DFT results

SrBiO2Br (Cmcm)
functional: r²SCAN
electronic contribution to the dielectric constant from r2SCAN: 4.09

(HF)3(NF3) (R3)
functional: BSE on r²SCAN
X-ray linear dichroism (XLD) at the nitrogen K edge: 11.937 Mb
redshift of the first nitrogen K-edge peak from the conduction band onset by the Bethe-Salpeter equation: 9.5 eV

Cs3Zr4Se8 (R3m)
functional: GGA-PBEsol
net magnetic moment μ: 0.0 μB/atom

BaMgGe4 (P6/mmm)
functional: r²SCAN, for the best-conducting or the mean polarisation
lowest plasmon excitation energy (polarization-averaged or polarized along the best-conducting direction): 12.86 eV

HoTl (Pm-3m)
functional: r²SCAN
density: 11.58 g cm⁻³
E_hull (compound itself excluded from the hull): 23 meV/atom
electronic DOS g(EF): 0.69 per eV per atom

Tl2MoO4 (C2)
functional: r²SCAN+rVV10
density: 7.25 g cm⁻³
E_hull (compound itself excluded from the hull): -75 meV/atom
crystal binding energy relative to isolated atoms: 4.84 eV/atom

CsSrI3 (Cmcm)
functional: r²SCAN+rVV10
ΔEf: -1.9 eV/atom

HfSb2O6 (P3)
functional: r²SCAN+D4
net magnetic moment μ: 0.0 μB/atom

Na3PO4 (Pnma)
functional: r²SCAN
remark: without LO-TO splitting
top zone-centre optical mode: 1091 cm^-1

Al2I3Br3 (P31m)
functional: rev-vdW-DF2
atomic volume: 32 Å³ per atom

Li9Zn2Si4 (R3m)
functional: r²SCAN+rVV10
density: 2.28 g cm⁻³
crystal binding energy relative to isolated atoms: 2.75 eV/atom
electronic DOS g(EF): 0.149 per eV per atom

ZrTiN2 (Fd-3m)
functional: r²SCAN
spectral width of the transparent region above the lowest plasmon frequency: 0.00 eV
hyperbolic bandwidth: 0.00 eV
chroma: 32
lightness in CIE L*a*b* colour space: 91
a*: -5
b* (yellowness/blueness): 32

Bi2TeI (R-3m)
functional: optB86b-vdW
density: 7.46 g cm⁻³
electronic DOS g(EF): 0.016 per eV per atom

Tl2S (P31m)
functional: r²SCAN+rVV10
density: 8.43 g cm⁻³
E_hull (compound itself excluded from the hull): -84 meV/atom
crystal binding energy relative to isolated atoms: 3.01 eV/atom
experiment: Tl2S (R-3): density 8460 kg/m³, or 8.46 g/cm³ (298 K), cohesive energy 2.52 eV per atom (heats of formation)

Pt2AlTaO8 (Cmm2)
functional: a learned potential, quasi-harmonic to first order, on a structure that the potential relaxed and DFT didn't
orientationally averaged coefficient of linear thermal expansion α at 300 K from a machine-learned interatomic potential: 3.0 ppm/K
mean αL (ML potential, 300–1000 K): 4.4 ppm/K
Grüneisen γ (300 K, ML potential): 0.82
MLIP-predicted isochoric thermal pressure coefficient at 300 K: 2.24 MPa/K
MLIP-predicted coefficient of thermal expansion αa at 300 K: 2.3 ppm/K
b-axis CTE at 300 K (ML potential): 4.0 ppm/K

SrGeSeS (Pmc21)
functional: r²SCAN+rVV10
ΔEf: -1.4 eV/atom